{"formula": "hexagonal La₂O₃", "sg": "P-3m1, No. 164", "case": "C-on-La substitution (CLa)", "xc": "HSE06", "remark": "C_La(-3) can rearrange into a lower defect; C_La can rearrange into a lower defect; the host may rearrange around C_La(-3)", "metastable (3-/2-) thermodynamic transition level above the valence band edge [eV]": 3.59, "metastable (3-/2-) thermodynamic transition level below the conduction band edge [eV]": 1.71}
{"formula": "Cu₂O₅Ru", "sg": "C2/m, No. 12", "case": "(10-1)-oriented surface, O termination above O", "xc": "r²SCAN", "Δz of surface O (positive away from the slab center) [Å]": 0.09}